Calculated properties

## NiPtCoFe (Pmmm, #47), +2% [010] uniaxial strain, lateral dimensions fixed
DFT-PBEsol results
average nearest-neighbor distance: 2.568 Å
shortest bond length from Co to its first coordination sphere: 2.568 Å
distance from Co to its farthest first-shell neighbor: 2.604 Å

## Ga₆P₅As (Pmm2, #25), under biaxial strain of +1.6% in the (100) plane
MACE-MPA-0 (machine-learned potential) results
V/N: 22 Å3/atom